Simulation summary

DFT (r2SCAN) run on CuW [P4/mmm, tetragonal] finished: density of electronic states g(E) within roughly 0.2 eV on either side of the Fermi level = 0.799 states/eV per atom, average vF = 4.707 10⁵ m/s
DFT-PBE run on Mg4GeHfO8 [P3m1] finished: CBM effective mass = 0.42 m0
DFT-PBEsol run on ordered BiBr0.5I0.5Cl2, two-dimensional structure, biaxial in-plane strain ε = +0.5% finished: mh* (harmonic average over directions) = 2.822 m0, E_strained − E_unstrained = 0.038 meV atom⁻¹, avg. in-plane σ2D (tension > 0) = 0.082 N/m
DFT-PBEsol run on NbTaN2 [P-6m2], P-6m2 order with 25% unlike pairs finished: V/N = 10.7 A^3/atom